DFT results

BaPbGe2 (space group C2/m, #12)
functional: DFT-LDA
remark: doubtful: it includes the strain energy of another functional's geometry
E_form: -0.3 eV/atom

bismuth oxyselenide(101) surface (space group I4/mmm, #139), 11.0 Å slab
functional: PBE0@PBE
ionization energy: 5.4 eV
lab value: Bi2O2Se (I4/mmm): ionisation energy 5.1 eV (n-type, valence band level)

Ga4As3P (space group P-43m, #215)
functional: PET-OMAD-S (machine-learned potential)
incompressibility: 67 GPa

SnSi4C2Ge3 (space group Cm, #8), point defect Bi_Ge (site 3 of 3), substitution level 1/9
functional: DFT (PBEsol)
density of states N(E) averaged over approximately EF ± 0.4 eV: 0.109 states/eV per atom